DFT results

hafnium mononitride (Fm-3m), C<sub>i</sub> diffusion, C on the N site with that atom kicked out in the ground state, at the highest saddle point for 3D diffusion, where C has 4 N and 4 Hf neighbors
functional: r²SCAN
nearest C–N separation: 1.84 Å
nearest C–Hf separation: 2.00 Å
distance from C to the nearest ideal N lattice site: 1.61 Å
site-to-site distance d for the C jump: 0.62 Å